r²SCAN+rVV10 with HSE06 band edges gives an Al_i center in barium aluminum telluride BaAl2Te4 in P4/nbm (remark: further charges may be stable) a unpaired electrons (charge +2) of 1, a unpaired electrons (charge +1) of 0.00 and a unpaired electrons (charge 0) of 1.

r²SCAN with HSE06 band edges predicts that Cu on Al's site in CuHg2AlS4 in I-4 has a unpaired electrons (charge 0) of 2, a unpaired electrons (charge -1) of 1 and a unpaired electrons (charge -2) of 0.00.

r²SCAN+rVV10 with HSE06 band edges gives a Mn_Cd center in rubidium cadmium chloride RbCdCl3 in Pnma a unpaired electrons (charge +2) of 3, a unpaired electrons (charge +1) of 4 and a unpaired electrons (charge 0) of 5.

r²SCAN with HSE06 band edges gives Co on Zr's site in Pb2ZrTiO6 in P4mm (remark: further charges may be stable) a unpaired electrons (charge +1) of 2, a unpaired electrons (charge -1) of 4, a unpaired electrons (charge -2) of 3 and a unpaired electrons (charge -3) of 2.